Crystal; Symmetry; Case; Functional; Result
Cl1 Hg1 I1; P2₁/m, #11; -; rev-vdW-DF2; heat of formation -0.62 eV/atom
BaAg2P2; I4/mmm; -; PBEsol; D(E) averaged from about 0.2 eV below to about 0.2 eV above EF 0.321 states/eV per atom
Ag1 Bi1 Cs1 Rb1; Amm2, #38; -; r2SCAN; effective mass of electrons 0.21 m0
Cu1 O2 V1; P6₃/mmc, #194; using the ScCuO₂ cell parameters; r2SCAN; maximum spin magnetic moment on a single atom 1.891 μB
Rh1 Ti1; P4/mmm, #123; uniaxial [001] strain of +3%; PET-MAD-S 1.6 (machine-learned potential); "strain-induced change in total energy 4.496 meV/atom; stress along the uniaxial loading direction (positive for tension) 3.783 GPa"
Ag1 Cd1 In1 Mg1 S4; Cm, #8; -; r2SCAN; "shortest Mg–neighbor distance in the first coordination shell 2.404 Å; longest Mg bond length in the first coordination shell 2.514 Å"
Ag1 B1 C4 N4; P-43m, #215; biaxially strained by +1.6% in the (001) plane; PBEsol; volume 18.4 Å³/atom
Ag5 Al4 Mg1; P4/mmm, #123; -; r²SCAN-L; heat of formation 0.03 eV/atom